formula & theory & energy difference ΔE with respect to the starting configuration [eV] \\
\hline
Si supercell with 3 Si removed and 3 B and 1 Ga inserted (structure 317271) & PBEsol & -0.23 \\